| crystal | system | method | remark | log10 of the rate of crossing the barrier in s⁻¹ (from the gas at 1 Torr, per free site, 100 °C) | log10 of the rate of crossing the barrier in s⁻¹ (from the gas at 1 Torr, per free site, 200 °C) | log10 of the rate of crossing the barrier in s⁻¹ (from the gas at 1 Torr, per free site, 300 °C) | log10 of the rate of crossing the barrier in s⁻¹ (from the gas at 1 Torr, per free site, 400 °C) |
|---|---|---|---|---|---|---|---|
| silanol-terminated SiO2(101) in the α-cristobalite structure, αOH = 4.9 OH/nm² (single silanols only) | reaction O-HfCl3* + H2Se → O-HfCl2(SeH)* + HCl (co-reactant's ligand exchange; following O-H* + HfCl4 → O-HfCl3* + HCl; the grafted Hf is bonded to one O and one OH of the surface), 1.63 nm² cell | transition-state theory on RPBE//r²SCAN+rVV10 | r2SCAN+rVV10 missed its lab check on barriers; a lower path may exist; the products lie above the transition state | -10.9 | -8.3 | -6.6 | -5.4 |